Q: What does r²SCAN give for TiVSe3 (R-3)?
A: The Ti 3d orbital occupancy per atom is 2.7, the Ti 3d-band center vs. VBM (occupied states) is -2.96 eV, the V 3d orbital occupancy per atom is 3.8, the V 3d-band center vs. VBM (occupied states) is -1.58 eV, the Se 4p orbital occupancy per atom is 4.6 and the Se 4p-band center vs. VBM (occupied states) is -3.38 eV.

Q: What does r²SCAN give for EuAu2Si2 (I4/mmm) (remark: metallic, and in good metals electrons carry most of the heat)?
A: The Pugh's ratio B/G is 2.17, the longitudinal elastic wave velocity (v_l) is 4.01 km s⁻¹, the transverse elastic wave velocity v_t is 2.14 km s⁻¹, the v_m is 2.39 km s⁻¹, the Debye temperature T_D is 266 K and the lower limit of lattice thermal conductivity is 0.64 W/(m·K).